Calculated properties

compound & system & functional & remark & activation energy barrier (E_a) [eV] & reverse barrier height with respect to the products in their adsorbed state [eV] \\
\hline
amorphous Ta2O5 with an areal OH density of 4.7 groups/nm² & reaction O-H* + O-TaCl4* → (O)2TaCl3* + HCl (later ligand exchange; following O-H* + TaCl5 → O-TaCl4* + HCl; the grafted Ta is bonded to one O of the surface; one surface proton has also moved), A = 1.27 nm² per surface cell & r2SCAN+rVV10 & this method missed its lab check on barriers; may be largely strain; one patch of a glass that a learned potential made & 0.68 & 0.20 \\